Within r2SCAN, Th₃Si₄ (No. 71) is found to have a computed energy gap of 0.00 eV. Within r2SCAN, TaVN2 (P-6m2) is found to have a modulus of rigidity of 253 GPa and a Young's modulus of elasticity of 611 GPa. Cs₂PaF₇ (No. 67) was studied in HSE06, where its computed energy gap equals 6.56 eV. Within PBE, CoBe₄Al (No. 216) is found to have a modulus of rigidity of 160 GPa and a Young's modulus of elasticity of 357 GPa. BeNiO₃ (No. 160) was studied in r2SCAN+rVV10, where its modulus of rigidity equals 68 GPa and its Young's modulus of elasticity equals 166 GPa. Within r2SCAN, KNiSnO4 (C2/m) is found to have a formation energy per atom of -1.56 eV atom⁻¹. Ba₂AuInO₆ (No. 225) was studied in r2SCAN+rVV10, where its ρ equals 8.10 g/cm³, its ΔE vs. competing phases equals 58 meV/atom and its atomisation energy per atom equals 4.62 eV atom⁻¹. Within r2SCAN+D4, (PH₄)(HF₂) (No. 113) is found to have a ρ of 1.68 g/cm³ and a ΔE vs. competing phases of 32 meV/atom. Within r2SCAN, RbFe₃O₅ (No. 155) is found to have a formation energy per atom of -1.69 eV atom⁻¹. Within r2SCAN, K₃SbS₃ (No. 160) is found to have a ρ of 2.59 g/cm³. Li₂HfTeO₆ (No. 146) was studied in PBEsol, at 300 K with vibrations, where its PBEsol volume at 300 K including vibrational effects equals 10.80 Å3/atom. Within r2SCAN, NaLaW₂O₈ (No. 82) (gap: HSE06, wavelength: 589, thickness: 500) is found to have a computed E_P at the smallest direct gap of 0.22 eV.